Computed values

Task: estimate the PBEsol (partly with r2SCAN force constants) + T-matrix and Boltzmann transport result for a Ti-for-In substitution in indium nitride (InN) (charge +1, no free-carrier scattering, 1e20 defects/cm³, averaged over directions) (remark: the same calculation in r2SCAN missed its lab check on dopants that give free carriers; the defect's scattering is probably a little low; from a small supercell, whose images affect the defect strongly; the host's gap nearly or wholly closes in this functional).
Answer: κ_L reduction at room temperature 42 % and increase in thermal resistivity at room temperature 6.5 m K/kW

Task: estimate the HSE06 (partly with r2SCAN force constants) + T-matrix and Boltzmann transport result for Bi on Si's site in beta-Si3N4 (space group P63/m) (charge -1, Bi relaxed off the site, like an interstitial beside a vacancy, no free-carrier scattering, 1e20 defects/cm³, averaged over directions) (remark: the same calculation in r2SCAN missed its lab check on dopants that give free carriers; the defect's scattering is probably a little low; this method makes the pure crystal's conductivity far too high; a defect's relative effect may be much too large).
Answer: κ_L reduction at room temperature 75 %

Q: What does HSE06 (partly with r2SCAN force constants) + T-matrix and Boltzmann transport give for an Ir-for-Zn substitution in indium gallium zinc oxide (ZnInGaO4) (space group R3m) (ordered model, charge +3, no free-carrier scattering, 1e20 defects/cm³, averaged over directions) (remark: the same calculation in r2SCAN missed its lab check on dopants that give free carriers; the defect's scattering is probably a little low; the real, disordered material conducts heat much less well; probably a little high, from the phonon mesh)?
A: The κ_L reduction at room temperature is 33 % and the increase in thermal resistivity at room temperature is 20 m K/kW.

Q: What does HSE06 (partly with r2SCAN force constants) + T-matrix and Boltzmann transport give for K on Si's site in 4H-SiC (space group P63mc) (4H polytype, quasi-cubic (k) Si site, charge +1, 2 unpaired electrons, no free-carrier scattering, 1e20 defects/cm³, averaged over directions) (remark: the same calculation in r2SCAN missed its lab check on dopants that give free carriers; the defect's scattering is probably a little low; leaves out scattering by the defect's spin or reorientation; from a small supercell, whose images affect the defect strongly)?
A: The κ_L reduction at room temperature is 64 % and the increase in thermal resistivity at room temperature is 3.8 m K/kW.

Q: What does HSE06 (partly with r2SCAN force constants) + T-matrix and Boltzmann transport give for a Sb-for-Mg substitution in magnesium oxide (MgO) (charge -1, no free-carrier scattering, 1e20 defects/cm³) (remark: the same calculation in r2SCAN missed its lab check on dopants that give free carriers; the defect's scattering is probably a little low; may not be converged in the phonon mesh)?
A: The κ_L reduction at room temperature is 58 % and the increase in thermal resistivity at room temperature is 25 m K/kW.